Computed values

[r²SCAN] WRhB [No. 63] (remark: metallic, and in good metals electrons carry most of the heat): ratio of bulk modulus to shear modulus = 2.25, speed of longitudinal sound waves = 5.93 km s⁻¹, transverse sound velocity = 3.13 km s⁻¹, Debye velocity = 3.50 km s⁻¹, T_D = 461 K, κ_min = 1.3 W/m·K
[r²SCAN] Au13Ge2 [No. 2]: ⟨q_Bader⟩(Au) = -0.10 e, ⟨q_Bader⟩(Ge) = 0.62 e
[r²SCAN] VCo2Ni8 [C2/m]: modulus of rigidity = 100 GPa, modulus of elasticity in tension = 261 GPa, lateral contraction ratio ν = 0.30, ρ_calc = 9.01 g/cm^3, bulk modulus = 220 GPa, A^U = 1.4
[r²SCAN] Hf8AgZn3 [No. 123]: calculated band gap including spin-orbit coupling = 0.00 eV
[r²SCAN] La3PdAu2 [Cmmm]: bare intraband plasma frequency ħω_p = 4.39 eV, lowest unscreened intraband plasma energy over electric-field directions = 4.30 eV, lowest bulk plasmon energy = 10.46 eV, −ε′/ε″ (633 nm) = 0.03, solar absorptance of an opaque sample = 42 %, luminous transmittance T_lum for a 10 nm thin film = 32 %
[r²SCAN] CaScS2 [No. 166]: elastic stiffness constant C11 = 152 GPa, elastic stiffness constant C12 = 38.3 GPa, elastic stiffness constant C13 = 52.5 GPa, elastic stiffness constant C33 = 144 GPa, elastic stiffness constant C44 = 70.9 GPa, elastic stiffness constant C14 = 20.1 GPa
[r2SCAN+rVV10] Cs2PuI2Cl4 [C2/m]: hole eff. mass (17° from ab-plane normal) = 1.3 m0, b-axis hole mass m_h,b = 3.8 m0
[r²SCAN] Cu4InP10 [R3m]: interband ε_2 at 0.5 eV = 13, interband ε_2 at 0.75 eV = 5.1, interband ε_2 at 1 eV = 2.5, interband ε_2 at 1.25 eV = 1.9, interband ε_2 at 1.5 eV = 2.6, interband ε_2 at 2 eV = 5.3
[r²SCAN] α-Cr5Al8: magnetization M = 0.1 μB per atom
[r²SCAN] Mn24Co5 [No. 1]: volume = 13 Å3/atom
[r2SCAN+rVV10] C9H8S3 [No. 19]: ⟨q_Bader⟩(C) = -0.12 e, ⟨q_Bader⟩(H) = 0.07 e, ⟨q_Bader⟩(S) = 0.19 e
[r²SCAN] LaRh3GeB [No. 63]: g(E_F) = 0.28 per eV per atom
[r²SCAN] La10Si8N3 [No. 189]: principal EFG component V_zz at the N site = -2.07 ×10²¹ V/m², nitrogen electric field gradient (EFG) asymmetry parameter = 0.18, magnitude of e²qQ/h at the N site = 1.02 MHz, frequency of the uppermost N NQR line = 0.814 MHz
[r²SCAN] In3Ga2Sn2 [No. 12]: intraband plasma frequency = 7.17 eV, square root of the mean-square Fermi velocity = 11.2 ×10⁵ m/s, bulk resistivity × electron mean free path = 11.2 ×10⁻¹⁶ Ω m², lowest Drude plasma frequency = 6.54 eV, Drude plasma energy (maximum over directions) = 7.52 eV, product of resistivity and electron mean free path along the most favourable axis = 10.1 ×10⁻¹⁶ Ω m²
[r²SCAN] YPt [No. 63]: bulk modulus B = 110 GPa
[r2SCAN+U] NaLiCrCl6 [No. 149]: Cr 3d contribution to N(E_F) in states per eV per Cr atom = 0.96, Cl 3p contribution to N(E_F) in states per eV per Cl atom = 0.73
[r²SCAN] TiTa14Nb [No. 65]: ⟨q_Bader⟩(Ti) = 1.06 e, ⟨q_Bader⟩(Ta) = -0.08 e, ⟨q_Bader⟩(Nb) = 0.03 e
[r²SCAN] Hf2VCr3 [No. 166]: magnitude of e²qQ/h at the V site = 1.77 MHz, frequency of the uppermost V NQR line = 0.379 MHz, principal EFG component V_zz at the Cr site = 1.09 ×10²¹ V/m², chromium electric field gradient (EFG) asymmetry parameter = 0.68, magnitude of e²qQ/h at the Cr site = 3.97 MHz, frequency of the uppermost Cr NQR line = 2.13 MHz
[r2SCAN+U] FeHfSbO6 [P42nm]: n(Fe 3d) per atom summed over filled states = 5.6, barycentre of the filled part of the Fe 3d band referenced to the valence band edge E_v = -5.83 eV, n(Hf 5d) per atom summed over filled states = 1.6, barycentre of the filled part of the Hf 5d band referenced to the valence band edge E_v = -3.50 eV, n(Sb 5s) per atom summed over filled states = 0.7, barycentre of the filled part of the Sb 5s band referenced to the valence band edge E_v = -8.17 eV
[r²SCAN] CsBO2 [No. 167]: effective mass of electrons = 0.54 m0
[r2SCAN+U] SrV4O10 [No. 8]: electron DOS mass m_de = 2.1 m0, effective density of states for electrons at T = 300 K = 7.4e+19 per cm³, energy separation to the next conduction band of the same spin = 0.36 eV, energy separation to the opposite-spin conduction band minimum = 0.36 eV, effective mass (holes) = 6.1 m0, m*_DOS,h = 7.2 m0
[r²SCAN] Bi2CuSbS5 [No. 36]: avg. Bader vol. (Bi) = 23.8 Å^3, avg. Bader vol. (Cu) = 13.8 Å^3, avg. Bader vol. (Sb) = 21.0 Å^3, avg. Bader vol. (S) = 25.9 Å^3
[r²SCAN] CaRh3Si7 [No. 167]: principal EFG component V_zz at the Ca site = 1.56 ×10²¹ V/m², calcium electric field gradient (EFG) asymmetry parameter = 0.00, magnitude of e²qQ/h at the Ca site = 1.54 MHz, frequency of the uppermost Ca NQR line = 0.329 MHz, principal EFG component V_zz at the Rh site = -4.24 ×10²¹ V/m², rhodium electric field gradient (EFG) asymmetry parameter = 0.25
[r2SCAN+U] Rb2MnV2O7 [No. 136]: volume = 18 Å3/atom
[r²SCAN] Hf2NiSi2 [No. 12]: interband ε_2 at 3 eV = 14, interband ε_2 at 5 eV = 11
[r²SCAN] ScZrNiCu [No. 38]: formation energy per atom = -0.3 eV per atom
[HSE06] CdTa(BF4)F6 [No. 14]: calculated band-gap energy = 8.3 eV
[r²SCAN] Ta3W4Cr [P4/mmm] (remark: metallic, and in good metals electrons carry most of the heat): ratio of bulk modulus to shear modulus = 2.70, speed of longitudinal sound waves = 4.81 km s⁻¹, transverse sound velocity = 2.39 km s⁻¹, Debye velocity = 2.69 km s⁻¹, T_D = 317 K, κ_min = 0.84 W/m·K
[r2SCAN+U] K4BaNp3O12 [No. 229]: volume = 17 Å3/atom
[r2SCAN+rVV10 shifted to the HSE06 gap] C5H11O6P [P-1]: lowest photon energy with direct absorption coefficient α_dir ≥ 1 μm⁻¹ = 7.41 eV, calculated onset energy in excess of the band gap E_g = 0.30 eV, lowest photon energy with direct absorption coefficient α_dir ≥ 10 μm⁻¹ = 9.20 eV, α at 589 nm (direct transitions only) = 0.00 per μm, maximum theoretical PV efficiency for a 0.5-micrometer-thick absorber (direct absorption only) = 0.0 %
[r²SCAN] Pd2Cu3Ag [No. 123]: modulus of rigidity = 43.4 GPa, modulus of elasticity in tension = 119 GPa, lateral contraction ratio ν = 0.37, ρ_calc = 10.4 g/cm^3, bulk modulus = 155 GPa, A^U = 7.9
[r²SCAN] CaMgPd [No. 189]: ⟨q_Bader⟩(Ca) = 1.33 e, ⟨q_Bader⟩(Mg) = 1.27 e, ⟨q_Bader⟩(Pd) = -2.60 e